{"compound": "interstitial H near the interface of Al2O3 on cation-terminated In0.5Ga0.5As(001)", "system": "0.6 Å into the amorphous Al2O3 from interface 1, the upper cation-terminated (001) face of In0.5Ga0.5As against Al2O3, bonded to 1 O at charge +1, bonded to 1 O at charge -1", "method": "HISS", "remark": "one site in one model; one charge is only metastable; the H stays a proton, with its electrons on the stack's own atoms; not converged with the cell's size; the same calculation in HSE06 missed its lab check", "defect transition level (+1/0) above E_V of In0.5Ga0.5As [eV]": 1.95}